Computed values

r²SCAN-D4/SMD//B3LYP-D4 with 12 explicit outer waters run on Ge(OH)4 + H2O2 = Ge(HO2)(OH)3(H2O) (aqueous), ligand, in any protonation state: peroxide (remark: not checked against measurements, and ωB97M-V/SMD's mean absolute error on binding constants is 1.8 log units) finished: base-10 logarithm of the equilibrium constant at 25 °C = -1.4
r²SCAN-D4/SMD//B3LYP-D4 with no outer waters run on solution equilibrium [MoO3F(OH)]^2- + HF <=> [MoO3F2(H2O)]^2- with water as the solvent (remark: not checked against measurements, and ωB97M-V/SMD's mean absolute error on binding constants is 8.1 log units) finished: base-10 logarithm of the equilibrium constant at 25 °C = 5.7
ωB97M-V/C-PCM//B3LYP-D4 with no outer waters run on the aqueous equilibrium [WO2(OH)2(H2O)2] + C3H6O3 ⇌ [WO(C3H4O3)(OH)2(H2O)] + 2 H2O, ligand, in any protonation state: L-lactate (remark: not checked against measurements, and ωB97M-V/SMD's mean absolute error on binding constants is 8.1 log units) finished: base-10 logarithm of the equilibrium constant at 25 °C = 4.8
r²SCAN-D4/SMD//B3LYP-D4 with no outer waters run on formation of [Ti(NO2)(OH)3(H2O)] from [Ti(OH)4(H2O)2] and HNO2 in aqueous solution with release of 2 H2O, ligand, in any protonation state: nitrite (remark: not checked against measurements, and ωB97M-V/SMD's mean absolute error on binding constants is 8.1 log units) finished: base-10 logarithm of the equilibrium constant at 25 °C = 5.8
DLPNO-CCSD(T)/CBS//B3LYP-D4 plus ωB97M-V/SMD solvation with no outer waters run on reaction [MoO4]²⁻ + C3H6O3 ⇌ [MoO3(C3H4O3)]²⁻ + H2O in aqueous solution, ligand, in any protonation state: L-lactate (remark: not checked against measurements, and ωB97M-V/SMD's mean absolute error on binding constants is 8.1 log units) finished: base-10 logarithm of the equilibrium constant at 25 °C = 7.5
PBE0-D3(BJ)/SMD//B3LYP-D4 with no outer waters run on [WO2F3(H2O)]⁻ + HF = [WOF4(OH)]⁻ + H2O (aqueous) (remark: not checked against measurements, and ωB97M-V/SMD's mean absolute error on binding constants is 8.1 log units) finished: base-10 logarithm of the equilibrium constant at 25 °C = 2.9
ωB97M-V/SMD//B3LYP-D4 with no outer waters run on the aqueous equilibrium [Zr(OH)4(H2O)2] + HF ⇌ [ZrF(OH)3(H2O)2] + H2O (remark: not checked against measurements, and ωB97M-V/SMD's mean absolute error on binding constants is 8.1 log units) finished: base-10 logarithm of the equilibrium constant at 25 °C = 11.6, standard molar Gibbs energy of reaction at 25 °C = -66.2 kJ/mol
r²SCAN-D4/SMD//B3LYP-D4 with 12 explicit outer waters run on the aqueous equilibrium [TiO(H2O)5]²⁺ + NO3⁻ + H⁺ ⇌ [Ti(NO3)(OH)(H2O)4]²⁺ + H2O, ligand, in any protonation state: nitrate (remark: not checked against measurements, and ωB97M-V/SMD's mean absolute error on binding constants is 1.8 log units) finished: base-10 logarithm of the equilibrium constant at 25 °C = -3.2
ωB97M-V/SMD//B3LYP-D4 with no outer waters and a literature proton hydration energy run on the aqueous equilibrium [Zr(OH)4(H2O)2] + NCS⁻ + H⁺ ⇌ [Zr(NCS)(OH)3(H2O)2] + H2O, ligand, in any protonation state: thiocyanate (remark: not checked against measurements, and ωB97M-V/SMD's mean absolute error on binding constants is 8.1 log units) finished: base-10 logarithm of the equilibrium constant at 25 °C = 7.6, standard molar Gibbs energy of reaction at 25 °C = -43.6 kJ/mol
LC-ωPBE-D3(BJ)/SMD//B3LYP-D4 with no outer waters run on [Si(C2O4)(OH)4]²⁻(aq) + C2H2O4(aq) ⇌ [Si(C2O4)2(OH)2]²⁻(aq) + 2 H2O, ligand, in any protonation state: oxalate (remark: not checked against measurements, and ωB97M-V/SMD's mean absolute error on binding constants is 8.1 log units) finished: base-10 logarithm of the equilibrium constant at 25 °C = 19.8
LC-ωPBE-D3(BJ)/SMD//B3LYP-D4 with no outer waters and a literature proton hydration energy run on the aqueous equilibrium [TaO(OH)3(H2O)2] + Br⁻ + H⁺ ⇌ [TaBr(OH)4(H2O)] + H2O (remark: not checked against measurements, and ωB97M-V/SMD's mean absolute error on binding constants is 8.1 log units) finished: base-10 logarithm of the equilibrium constant at 25 °C = 7.3
r²SCAN-D4/SMD//B3LYP-D4 with 12 explicit outer waters run on [SiO(OH)3]⁻ + C2H2O4 = [Si(C2O4)(OH)3]⁻ + H2O (aqueous), ligand, in any protonation state: oxalate (remark: not checked against measurements, and ωB97M-V/SMD's mean absolute error on binding constants is 1.8 log units) finished: base-10 logarithm of the equilibrium constant at 25 °C = 1.9
DLPNO-CCSD(T)/CBS//B3LYP-D4 plus ωB97M-V/SMD solvation with no outer waters run on aqueous-phase ligand exchange between [NbOF3(H2O)2] and HF yielding [NbF4(OH)(H2O)] + H2O (remark: not checked against measurements, and ωB97M-V/SMD's mean absolute error on binding constants is 8.1 log units) finished: base-10 logarithm of the equilibrium constant at 25 °C = -3.2
PBE0-D3(BJ)/SMD//B3LYP-D4 with no outer waters run on aqueous-phase ligand exchange between [MoO2(C2H4NO2)(OH)(H2O)] and C2H5NO2 yielding [MoO2(C2H4NO2)(C2H5NO2)(OH)] + H2O, ligand, in any protonation state: glycinate (remark: not checked against measurements, and ωB97M-V/SMD's mean absolute error on binding constants is 8.1 log units) finished: base-10 logarithm of the equilibrium constant at 25 °C = 4.1
r²SCAN-D4/SMD//B3LYP-D4 with no outer waters run on aqueous equilibrium [MoO2F2(OH)]⁻ + HF ⇌ [MoO2F3(H2O)]⁻ (remark: not checked against measurements, and ωB97M-V/SMD's mean absolute error on binding constants is 8.1 log units) finished: base-10 logarithm of the equilibrium constant at 25 °C = 6.6
ωB97M-V/SMD//B3LYP-D4 with 12 explicit outer waters plus a DLPNO-CCSD(T) correction found without them run on the aqueous equilibrium [Ge(OH)6]²⁻ + C2H2O4 ⇌ [Ge(C2O4)(OH)4]²⁻ + 2 H2O, ligand, in any protonation state: oxalate (remark: not checked against measurements, and ωB97M-V/SMD's mean absolute error on binding constants is 1.8 log units) finished: base-10 logarithm of the equilibrium constant at 25 °C = 17.5